DFT results

GGA-PBEsol run on Cd2HgZnSe4 (space group Cm, monoclinic), +1.6% biaxial (001) strain at constant perpendicular cell length (remark: without LO-TO splitting) finished: ω_max(Γ) = 194 cm⁻¹